NpCoPb₂O₈ [Cmmm]
functional: r²SCAN
electron m* (∥ c): 0.82 m0
m_e*[010]: 3.4 m0
m_e* along a: 4.4 m0

Ca2AcBiO6 [R3]
functional: r²SCAN
electron mass m* in the basal (ab) plane: 0.68 m0
electron m* (∥ c): 0.85 m0

ThAg₂F₆ [Immm]
functional: r²SCAN
m_e* along a: 0.57 m0
m_e*[010]: 0.58 m0
electron m* (∥ c): 0.59 m0

Li5Mn6O12 [P1]
functional: r²SCAN+U
effective mass m_n* for electrons 2° away from the a axis: 2.2 m0
electron mass 9° off the ab-plane normal: 15 m0

O3-NaCrO2 [R-3m]
functional: r²SCAN+U
electron mass m* in the basal (ab) plane: 1.5 m0
electron m* (∥ c): 3.4 m0

W₂ZnBa₃O₉ [C2]
functional: r²SCAN+U
m_e*[010]: 0.63 m0
effective electron mass at 23° to the [101] direction: 7.6 m0

GaTeS₃ [P2₁/c]
functional: r²SCAN+rVV10
m_e* along [101]: 0.072 m0
m_e*[010]: 6.1 m0
m_e* along [10−1]: 8.4 m0

In4SnS8 [R3m]
functional: r²SCAN
electron mass m* in the basal (ab) plane: 0.16 m0
electron m* (∥ c): 0.20 m0

KYMgS3 [P21/m]
functional: r²SCAN+rVV10
m_e*[010]: 0.36 m0
m_e* along a: 0.70 m0
electron effective mass perpendicular to the ab plane: 6.2 m0

AlCd₂KF₈ [P2/m]
functional: r²SCAN
m_e*[010]: 0.52 m0
effective electron mass at 3° to the [101] direction: 0.56 m0
effective electron mass at 3° to the [10−1] direction: 0.62 m0

RbScO2 [P63/mmc]
functional: r²SCAN
electron mass m* in the basal (ab) plane: 0.65 m0
electron m* (∥ c): 0.78 m0

ZnV2O6 [Amm2]
functional: r²SCAN
m_e*[010]: 1.2 m0
m_e* along a: 1.9 m0
electron m* (∥ c): 12 m0

CrSc₃S₆ [R-3]
functional: r²SCAN
electron mass m* in the basal (ab) plane: 1.2 m0
electron m* (∥ c): 1.5 m0

PbNpP₂O₈ [R-3]
functional: r²SCAN
electron mass m* in the basal (ab) plane: 36 m0
electron m* (∥ c): 10 m0

PuNiNa₂O₆ [P2₁/c]
functional: r²SCAN+U
effective mass m_n* for electrons 12° away from the a axis: 6.0 m0
m_e*[010]: 7.0 m0
electron mass 12° off the ab-plane normal: 8.2 m0

Cs₅HBr₄ [I4/mmm]
functional: r²SCAN+rVV10
electron mass m* in the basal (ab) plane: 0.41 m0
electron m* (∥ c): 3.7 m0

barite-type CaSO₄ [Pnma]
functional: r²SCAN
m_e*[010]: 0.64 m0
m_e* along a: 0.81 m0
electron m* (∥ c): 1.1 m0

TcK₂N₃ [Cmcm]
functional: r²SCAN
electron m* (∥ c): 0.19 m0
m_e*[010]: 1.4 m0
m_e* along a: 24 m0

PuLiCs₂Br₆ [P-3m1]
functional: r²SCAN+rVV10
electron mass m* in the basal (ab) plane: 37 m0

AuAgBr₂F₃ [P-1]
functional: r²SCAN
effective mass m_n* for electrons 12° away from the a axis: 0.23 m0
effective electron mass at 5° to the [1−1−1] direction: 2.7 m0
effective electron mass at 2° to the [01−1] direction: 14 m0

triclinic H3BO3 [P-1]
functional: r²SCAN+rVV10
effective electron mass at 4° to the a* axis: 0.54 m0
electron effective mass at 18° from the c axis: 0.59 m0
effective electron mass at 13° to the [011] direction: 0.60 m0

Na3FeSiO4(BO3) [P21/m]
functional: r²SCAN+U
m_e* along a: 10 m0

NiAg₄TeO₆ [P-1]
functional: r²SCAN+U
effective electron mass at 10° to the [011] direction: 0.29 m0
effective electron mass at 12° to the [1−11] direction: 0.47 m0
effective electron mass at 18° to the a* axis: 0.56 m0

C₁₀H₈N₄ [P-1]
functional: r²SCAN+rVV10
m_e* along a: 2.5 m0
electron effective mass m* along a direction tilted 2° from the reciprocal axis b*: 12 m0
electron mass 3° off the ab-plane normal: 29 m0

TaO2Cl [Cmcm]
functional: r²SCAN+rVV10
m_e* along a: 0.28 m0
electron m* (∥ c): 0.44 m0

Li6OsN4 [P42/nmc]
functional: r²SCAN
electron mass m* in the basal (ab) plane: 2.7 m0
electron m* (∥ c): 27 m0

low-temperature monoclinic BiBaO₃ [P2₁/c]
functional: r²SCAN
effective electron mass at 13° to the a* axis: 0.17 m0
electron effective mass at 13° from the c axis: 0.30 m0
m_e*[010]: 0.37 m0

CaNH [Pnma]
functional: r²SCAN
electron m* (∥ c): 0.31 m0
m_e*[010]: 0.38 m0
m_e* along a: 0.50 m0

Pb₃Zn₃WO₁₄P₂ [P321]
functional: r²SCAN
electron mass m* in the basal (ab) plane: 24 m0
electron m* (∥ c): 0.91 m0

C₉H₁₃CuIN₉S₃ [P-1]
functional: r²SCAN+rVV10
effective mass m_n* for electrons 5° away from the a axis: 7.0 m0
electron effective mass at 14° from the b axis: 19 m0

Sr2GeO4 [Pnma]
functional: r²SCAN
m_e*[010]: 0.41 m0
electron m* (∥ c): 0.41 m0
m_e* along a: 0.45 m0

EuNH₁₁B₂ [Pnma]
functional: r²SCAN
m_e* along a: 1.2 m0
electron m* (∥ c): 1.8 m0
m_e*[010]: 2.1 m0